First-principles data

- beta-gallium(III) oxide, Li-vacancy pair (LiGa–VO), charge +2, spin 1, on the Ga site with 4 O at a mean 1.84 Å and the O site with 3 Ga at a mean 1.91 Å, about Cs symmetry, nucleus: O with 3 Ga at 1.86 to 2.02 Å, 2.5 Å from the atom with the most spin, mean of 2 alike: r2SCAN on HSE06 geometries (remark: in a test radical the isotropic part was over 25% off the all-electron value) ¹⁷O isotropic hyperfine coupling constant -21.9 MHz, A_dip(¹⁷O) (A∥ = A_iso + 2A_dip) -15.9 MHz
- reaction Ir(CH2CHCHCH2)(Cp)* + O* → Ir(CH2CHCHCH2)* + cyclo[CH(O)CHCHCHCH]* on Ir(211) precovered with 7.7 O per nm², simulation cell of 1.82 nm² in the surface plane: r2SCAN+rVV10//rev-vdW-DF2 (remark: the same calculation in rev-vdW-DF2 missed its lab check on clean surfaces' barriers; the path's real top is probably higher; only an estimate, as no saddle converged) activation energy E_a (reference: reactants adsorbed separately) 3.37 eV